{"compound": "ZnInGaO4", "space_group": "R3m", "system": "vanadium replacing Ga", "method": "r²SCAN with HSE06 band edges", "remark": "this method missed its lab check", "most positive stable charge [e]": 2, "lower limit of the stable charge states [e]": 0.00}
{"compound": "InGaZnO4 (R3m) with Si on 11.1% of the Zn sites (1.4×10²¹ cm⁻³)", "system": "crystal with Ga and Zn in separate layers, periodic array of neutral dopants, at the undoped r2SCAN lattice, no spin-orbit coupling", "method": "HSE06 on r²SCAN geometries", "remark": "not checked against measurements", "Fermi energy measured from the bottom of the conduction band in the dopant-free host with as many added electrons and a uniform neutralizing background [eV]": 2.001}
{"compound": "Al(111) at zero adsorbate coverage", "system": "etch step NF3(g) → F (on 1 Al) + NF2 (on 2 Al) (NF3 breaking its N-F bond), simulation cell with a 1.10 nm² cross-section parallel to the surface", "method": "transition-state theory on r²SCAN+rVV10", "remark": "not checked against measurements", "log10 of the rate of passing over the activation barrier in s⁻¹ per available site, gas reactant at 1 Torr, 25 °C": 2.7, "log10 of the rate of passing over the activation barrier in s⁻¹ per available site, gas reactant at 1 Torr, 250 °C": 3.1, "log10 of the rate of passing over the activation barrier in s⁻¹ per available site, gas reactant at 1 Torr, 600 °C": 3.5, "log10 k_ads→TS (s⁻¹) at 25 °C, adsorbed state as reactant": 11.2}
{"compound": "a-InGaZnO (In:Ga:Zn = 4:2:3)", "system": "O atom (bonded to 2 In and 1 Zn; 3.26 Å from the defect) at an O vacancy (charge +2; the missing O was bonded to 1 In, 1 Ga and 1 Zn; nearest metals Zn at 2.1 Å, Ga at 2.4 Å, In at 2.5 Å, In at 3.0 Å and Zn at 3.0 Å)", "method": "LAK on r²SCAN geometries", "remark": "such values missed their lab check; a learned potential made the glass", "C_Q(¹⁷O) [MHz]": 5.21}
{"compound": "gaseous PHBr", "system": "name: bromohydridophosphorus", "method": "binary-encounter-Bethe (BEB) theory on Hartree-Fock orbitals with an ωB97M-V threshold", "remark": "not checked against measurements", "rate coefficient for ionization by electron impact (Maxwell–Boltzmann distribution, k_BT_e = 2 eV) [m³/s]": 3.2e-16, "rate coefficient for ionization by electron impact (Maxwell–Boltzmann distribution, k_BT_e = 3 eV) [m³/s]": 2.4e-15, "rate coefficient for ionization by electron impact (Maxwell–Boltzmann distribution, k_BT_e = 5 eV) [m³/s]": 1.4e-14, "rate coefficient for ionization by electron impact (Maxwell–Boltzmann distribution, k_BT_e = 10 eV) [m³/s]": 6.6e-14}
{"compound": "OH-terminated amorphous MoO3 (4.1 groups/nm², a model for natively oxidized Mo) relative to OH-terminated amorphous SiO2 (4.1 groups/nm²)", "system": "initial uptake of HfCl4 with no inhibitor, partial pressure of the precursor: 10 Pa", "method": "transition-state theory on optB88-vdW//r²SCAN+rVV10 (no better than guessing on published processes)", "remark": "r2SCAN+rVV10 missed its lab check on sticking probabilities; first steps on ideal surfaces, not a film's selectivity; one patch of a glass that a learned potential made; the slab has a lower form; this approach missed its lab check on selectivity", "log₁₀(r(oxidised Mo)/r(SiO2)), T = 150 °C": 0.0, "log₁₀(r(oxidised Mo)/r(SiO2)), T = 250 °C": 0.0, "log₁₀(r(oxidised Mo)/r(SiO2)), T = 350 °C": -0.1}
{"compound": "an SnS-type monolayer of SnSe", "system": "at +4% biaxial strain, in a form with the cell's two metals shifted opposite ways, on the polar form's lattice", "method": "DFT (r2SCAN)", "remark": "not checked against measurements", "total energy with respect to the polar structure [meV per 4-atom cell]": 102.79}
{"compound": "CH3N(CH2)CH2O* dissociation to CH3N(CH2)CH2* + O* at the (111) surface of copper", "method": "optB88-vdW//rev-vdW-DF2", "remark": "the same calculation in rev-vdW-DF2 missed its lab check; no saddle was found on the path; the top lies below the separated reactants or products", "ΔE_max of the proposed path vs. adsorbed reactant [eV]": 0.53}
{"compound": "zincite (ZnO)", "system": "Mn replacing Zn, charge +1, spin 2, about Cs symmetry, nucleus: Zn with 4 O at 1.95 to 2.00 Å, 3.28 Å from the atom with the most spin", "method": "DD-PBE0 on HSE06 geometries", "eQV_zz/h (⁶⁷Zn) [MHz]": 11.2, "integrated spin magnetization in the atom's Voronoi volume [electrons]": 0.005}
{"compound": "gaseous ScMe", "system": "name: methylscandium", "method": "r²SCAN-D4//ωB97X-D3(BJ)", "singlet–triplet splitting ΔE_ST (triplet minus singlet, no ZPE) [eV]": 0.08}
{"compound": "antiparallel two-layer stack whose upper PtSe2 layer glides over the lower HfSe2 layer from AbC AcB to AbC BaC stacking order", "system": "bottom-up stacking notation, uppercase anions, strained into a commensurate 1×1 cell", "method": "DFT (LDA)", "remark": "not checked against measurements", "peak interlayer shear stress (out of AbC AcB stacking) [MPa]": 501}
{"compound": "monoclinic HfO2", "space_group": "P2_1/c", "system": "Cr replacing Hf, spin-1 center in the +2 charge state, symmetry close to C1", "method": "hybrid DFT (HSE06)", "remark": "a lower, rearranged state exists", "total spin population on the Cr atoms [electrons]": 1.17, "total spin population on the Hf atoms [electrons]": -0.01, "total spin population on the O atoms [electrons]": 0.84}